DFT results

SnGeSi4O12 (space group C2, #5), -0.8% biaxial strain in the (001) plane by RPBE => calculated VBM–CBM gap 3.86 eV
MnPd2Sb (space group P4/mmm, #123), spins alternating (110) planes by PW91 (remark: doubtful: it includes the strain energy of another functional's geometry) => total energy relative to the ferromagnetically initialized calculation -106.7 meV per Mn atom
4H-SiC, -0.5% biaxial strain in the (10-10) plane by PBEsol (remark: doubtful) => conduction-band effective mass 0.35 m₀ [expt.: unstrained SiC (4H, P63mc): electron mass = 0.36 m_e (conductivity)]
Mn5Si3 (space group P63/mcm, #193) by PBEsol => lattice parameter a 6.662 angstrom, lattice parameter c 4.527 angstrom, calculated density 6.850 g/cm³, average nearest-neighbor distance 2.281 angstrom, shortest Si nearest-neighbour distance 2.286 angstrom, maximum first-shell bond length around silicon 2.671 angstrom [expt.: a = 6.912, c = 4.81 Å (hexagonal), density = 6.01 g/cm³ (hexagonal)]